First-principles data

IrSbTe (Pca21) by r2SCAN meta-GGA (remark: doubtful: it includes the strain energy of another functional's geometry) -> ΔE_f -0.5 eV atom⁻¹
nickel monoaluminide, (110) surface slab, ~8 Å thick by DFT (PBE) -> density of states within about 0.2 eV of the Fermi energy 0.545 states/eV per atom
BiGeSbSe4, Mg_Sb center in a sheet, 1 in every 4 substituted by HSE06 hybrid DFT -> calculated maximum bandgap in the neighbourhood of the Fermi energy 0.489 eV, calculated energy gap between occupied and unoccupied states 0.000 eV, maximum atom-resolved spin moment 0.133 Bohr magnetons
ordered NiAs0.5Sb0.5 (P-6m2), (11-20) facet, film thickness 5.6 Å by r2SCAN meta-GGA -> density of states within about 0.2 eV of the Fermi energy 0.645 states/eV per atom
H4Li4Rh (I4/m), F_H center, 1 in every 16 substituted by r2SCAN meta-GGA -> density of states within about 0.4 eV of the Fermi energy 0.125 states/eV per atom
ordered MoS0.75Se0.75Te0.5 (Pm), neutral V_Te center (site 1 of 2), 24-site supercell, all Δμ = 0 relative to the elemental phases by vdW-DF (remark: doubtful: it includes the strain energy of another functional's geometry) -> energy of formation 0.8 eV
Se (P3121), neutral O interstitial, under -0.8% of biaxial strain in the (0001) plane, 27-atom cell by PBE+D3(BJ) -> calculated energy gap between occupied and unoccupied states 0.165 eV
ordered InP0.5As0.5 (I-42d), (110) facet, film thickness 6.4 Å by DFT (PBE) -> E_vac − E_CBM 4.4 eV